Ta3Nb4B2C6 in R-3m by r²SCAN → density 10.36 g/cm³, energy above competing phases -4 meV/atom, cohesive energy 7.88 eV/atom, states at Fermi level 0.16 per eV per atom
Hf2BF2 in R-3m, no spin by r2SCAN+rVV10 → density 9.79 g/cm³, cohesive energy 6.55 eV/atom, states at Fermi level 0.192 per eV per atom
O1-nickel dioxide in P$\bar{3}$m1, trigonal by r2SCAN+U → density 4.89 g/cm³, energy above competing phases 145 meV/atom
Rb4LiCl5 in P4/m by r2SCAN+rVV10 → density 3.10 g/cm³, energy above competing phases 41 meV/atom, cohesive energy 3.36 eV/atom
cesium tetrachloromercurate (Cs$_{2}$HgCl$_{4}$) in I4/mmm, tetragonal by r²SCAN → density 4.10 g/cm³, energy above competing phases -5 meV/atom, cohesive energy 2.69 eV/atom
TiMnCo$_{2}$As$_{2}$ in Pmn2$_{1}$, orthorhombic by r²SCAN → density 7.67 g/cm³, energy above competing phases 86 meV/atom, cohesive energy 4.36 eV/atom, states at Fermi level 0.54 per eV per atom
nickel(II) fluoride (NiF$_{2}$) in P$\bar{3}$1m, trigonal by r2SCAN+rVV10 → density 5.03 g/cm³, cohesive energy 4.48 eV/atom; vs measured: NiF2 (P42/mnm): cohesive energy 4.26 eV per atom (heats of formation); NiF2 (tetragonal, P42/mnm): density 4.7 g/cm³
Mn2BeAs2 in P42/nmc by r²SCAN → density 4.99 g/cm³, energy above competing phases 86 meV/atom, cohesive energy 3.48 eV/atom
Lu$_{2}$InC in P6$_{3}$/mmc, hexagonal by r²SCAN → density 9.45 g/cm³, energy above competing phases 17 meV/atom, cohesive energy 5.26 eV/atom, states at Fermi level 0.38 per eV per atom
V4Os2BeAl in Pm by r²SCAN → density 10.04 g/cm³, energy above competing phases 79 meV/atom, cohesive energy 5.66 eV/atom, states at Fermi level 0.45 per eV per atom
Nb$_{5}$Si$_{2}$B in Ima2, orthorhombic by PBE → density 7.23 g/cm³, energy above competing phases 6 meV/atom, cohesive energy 6.96 eV/atom, states at Fermi level 0.23 per eV per atom
K$_{3}$Co$_{4}$O$_{8}$ in P$\bar{4}$, tetragonal by r2SCAN+U → density 3.33 g/cm³
Fe$_{3}$Al$_{2}$Si$_{4}$ in Cmcm, orthorhombic by PBE → density 4.93 g/cm³, energy above competing phases 8 meV/atom, cohesive energy 4.85 eV/atom, states at Fermi level 0.22 per eV per atom
Cs3NaAu4 in Pmmn by r²SCAN → density 6.32 g/cm³, energy above competing phases 103 meV/atom, cohesive energy 2.36 eV/atom
Cs$_{2}$IrH$_{5}$ in P4/mmm, tetragonal by r²SCAN → density 4.79 g/cm³, cohesive energy 2.83 eV/atom
Ca$_{5}$NiZn$_{4}$ in P$\bar{1}$, triclinic by r²SCAN → density 3.42 g/cm³, energy above competing phases 11 meV/atom, cohesive energy 2.31 eV/atom, states at Fermi level 0.69 per eV per atom